Calculated properties

gaseous SnEtCl2, name: dichloro(ethyl)tin by G0W0@ωB97X-D3(BJ)//ωB97X-D3(BJ) (remark: not checked against measurements) → binding energy of occupied level 13 (counted from the highest, with levels of like energy grouped) 16.1 eV, binding energy of occupied level 14 (counted from the highest, with levels of like energy grouped) 16.4 eV, binding energy of occupied level 15 (counted from the highest, with levels of like energy grouped) 20.9 eV, binding energy of occupied level 16 (counted from the highest, with levels of like energy grouped) 24.2 eV, binding energy of occupied level 17 (counted from the highest, with levels of like energy grouped) 24.6 eV, binding energy of occupied level 18 (counted from the highest, with levels of like energy grouped) 24.8 eV
gaseous Ti(OMe)4(OH2), name: aquatetramethoxotitanium by G0W0@ωB97X-D3(BJ)//ωB97X-D3(BJ) (remark: not checked against measurements) → binding energy of occupied level 13 (counted from the highest, with levels of like energy grouped) 15.6 eV, binding energy of occupied level 14 (counted from the highest, with levels of like energy grouped) 18.9 eV, binding energy of occupied level 15 (counted from the highest, with levels of like energy grouped) 21.6 eV, binding energy of occupied level 16 (counted from the highest, with levels of like energy grouped) 29.8 eV, binding energy of occupied level 17 (counted from the highest, with levels of like energy grouped) 32.5 eV
gaseous AsH(OiPr)2, name: diisopropoxyarsine by G0W0@ωB97X-D3(BJ)//ωB97X-D3(BJ) → binding energy of occupied level 13 (counted from the highest, with levels of like energy grouped) 15.5 eV, binding energy of occupied level 14 (counted from the highest, with levels of like energy grouped) 15.9 eV, binding energy of occupied level 15 (counted from the highest, with levels of like energy grouped) 16.7 eV, binding energy of occupied level 16 (counted from the highest, with levels of like energy grouped) 18.7 eV, binding energy of occupied level 17 (counted from the highest, with levels of like energy grouped) 19.4 eV
gaseous IrClBr, name: bromochloroiridium by G0W0@ωB97X-D3(BJ)//ωB97X-D3(BJ) (remark: not checked against measurements) → binding energy of occupied level 13 (counted from the highest, with levels of like energy grouped) 14.9 eV, binding energy of occupied level 14 (counted from the highest, with levels of like energy grouped) 15.4 eV, binding energy of occupied level 15 (counted from the highest, with levels of like energy grouped) 24.5 eV, binding energy of occupied level 16 (counted from the highest, with levels of like energy grouped) 25.3 eV
gaseous AlMe(NiPr2), name: (diisopropylamido)(methyl)aluminium by G0W0@ωB97X-D3(BJ)//ωB97X-D3(BJ) (remark: not checked against measurements) → binding energy of occupied level 13 (counted from the highest, with levels of like energy grouped) 14.1 eV, binding energy of occupied level 14 (counted from the highest, with levels of like energy grouped) 14.6 eV, binding energy of occupied level 15 (counted from the highest, with levels of like energy grouped) 14.9 eV, binding energy of occupied level 16 (counted from the highest, with levels of like energy grouped) 15.5 eV, binding energy of occupied level 17 (counted from the highest, with levels of like energy grouped) 16.4 eV, binding energy of occupied level 18 (counted from the highest, with levels of like energy grouped) 18.1 eV
gaseous WFCl3, name: trichlorofluorotungsten by G0W0@ωB97X-D3(BJ)//ωB97X-D3(BJ) (remark: not checked against measurements) → binding energy of occupied level 13 (counted from the highest, with levels of like energy grouped) 25.5 eV, binding energy of occupied level 14 (counted from the highest, with levels of like energy grouped) 36.7 eV
gaseous GaCl(NEtMe), name: chloro(ethylmethylamido)gallium by G0W0@ωB97X-D3(BJ)//ωB97X-D3(BJ) (remark: not checked against measurements) → binding energy of occupied level 13 (counted from the highest, with levels of like energy grouped) 15.8 eV, binding energy of occupied level 14 (counted from the highest, with levels of like energy grouped) 16.2 eV, binding energy of occupied level 15 (counted from the highest, with levels of like energy grouped) 19.8 eV, binding energy of occupied level 16 (counted from the highest, with levels of like energy grouped) 21.6 eV, binding energy of occupied level 17 (counted from the highest, with levels of like energy grouped) 24.2 eV, binding energy of occupied level 18 (counted from the highest, with levels of like energy grouped) 24.2 eV
gaseous Hf(MeCp)(NMe2), name: (dimethylamido)(methylcyclopentadienyl)hafnium by G0W0@ωB97X-D3(BJ)//ωB97X-D3(BJ) (remark: not checked against measurements; a ground state's spin is unsure; spin-contaminated) → binding energy of occupied level 13 (counted from the highest, with levels of like energy grouped) 14.7 eV, binding energy of occupied level 14 (counted from the highest, with levels of like energy grouped) 15.2 eV, binding energy of occupied level 15 (counted from the highest, with levels of like energy grouped) 16.8 eV, binding energy of occupied level 16 (counted from the highest, with levels of like energy grouped) 17.7 eV, binding energy of occupied level 17 (counted from the highest, with levels of like energy grouped) 18.1 eV, binding energy of occupied level 18 (counted from the highest, with levels of like energy grouped) 19.5 eV
gaseous RuCl(NH2), name: amidochlororuthenium by G0W0@ωB97X-D3(BJ)//ωB97X-D3(BJ) (remark: not checked against measurements) → binding energy of occupied level 13 (counted from the highest, with levels of like energy grouped) 13.0 eV, binding energy of occupied level 14 (counted from the highest, with levels of like energy grouped) 14.2 eV, binding energy of occupied level 15 (counted from the highest, with levels of like energy grouped) 15.1 eV, binding energy of occupied level 16 (counted from the highest, with levels of like energy grouped) 16.5 eV, binding energy of occupied level 17 (counted from the highest, with levels of like energy grouped) 16.9 eV, binding energy of occupied level 18 (counted from the highest, with levels of like energy grouped) 23.8 eV
gaseous ScEt2(OH), name: diethyl(hydroxo)scandium by G0W0@ωB97X-D3(BJ)//ωB97X-D3(BJ) (remark: not checked against measurements) → binding energy of occupied level 13 (counted from the highest, with levels of like energy grouped) 37.8 eV
gaseous YCl3(SMe2), name: trichloro(dimethyl sulfide)yttrium by G0W0@ωB97X-D3(BJ)//ωB97X-D3(BJ) (remark: not checked against measurements) → binding energy of occupied level 13 (counted from the highest, with levels of like energy grouped) 23.7 eV, binding energy of occupied level 14 (counted from the highest, with levels of like energy grouped) 24.1 eV, binding energy of occupied level 15 (counted from the highest, with levels of like energy grouped) 26.4 eV, binding energy of occupied level 16 (counted from the highest, with levels of like energy grouped) 33.1 eV
gaseous MoO2(OMe), name: methoxodioxomolybdenum by G0W0@ωB97X-D3(BJ)//ωB97X-D3(BJ) (remark: not checked against measurements) → binding energy of occupied level 13 (counted from the highest, with levels of like energy grouped) 28.0 eV, binding energy of occupied level 14 (counted from the highest, with levels of like energy grouped) 28.4 eV, binding energy of occupied level 15 (counted from the highest, with levels of like energy grouped) 31.4 eV
gaseous TaCl2Br2, name: dibromodichlorotantalum by G0W0@ωB97X-D3(BJ)//ωB97X-D3(BJ) (remark: not checked against measurements) → binding energy of occupied level 13 (counted from the highest, with levels of like energy grouped) 24.2 eV, binding energy of occupied level 14 (counted from the highest, with levels of like energy grouped) 25.1 eV
gaseous Cu(acac)(N2), name: (acetylacetonato)(dinitrogen)copper by G0W0@ωB97X-D3(BJ)//ωB97X-D3(BJ) (remark: not checked against measurements) → binding energy of occupied level 13 (counted from the highest, with levels of like energy grouped) 14.2 eV, binding energy of occupied level 14 (counted from the highest, with levels of like energy grouped) 14.8 eV, binding energy of occupied level 15 (counted from the highest, with levels of like energy grouped) 15.8 eV, binding energy of occupied level 16 (counted from the highest, with levels of like energy grouped) 16.0 eV, binding energy of occupied level 17 (counted from the highest, with levels of like energy grouped) 16.7 eV, binding energy of occupied level 18 (counted from the highest, with levels of like energy grouped) 17.2 eV
gaseous CoI3, name: cobalt triiodide by G0W0@ωB97X-D3(BJ)//ωB97X-D3(BJ) (remark: not checked against measurements) → binding energy of occupied level 13 (counted from the highest, with levels of like energy grouped) 12.5 eV, binding energy of occupied level 14 (counted from the highest, with levels of like energy grouped) 14.1 eV, binding energy of occupied level 15 (counted from the highest, with levels of like energy grouped) 14.8 eV, binding energy of occupied level 16 (counted from the highest, with levels of like energy grouped) 20.9 eV, binding energy of occupied level 17 (counted from the highest, with levels of like energy grouped) 21.3 eV, binding energy of occupied level 18 (counted from the highest, with levels of like energy grouped) 21.4 eV
gaseous GeH2(vinyl), name: dihydrido(vinyl)germanium by G0W0@ωB97X-D3(BJ)//ωB97X-D3(BJ) (remark: not checked against measurements) → binding energy of occupied level 13 (counted from the highest, with levels of like energy grouped) 24.5 eV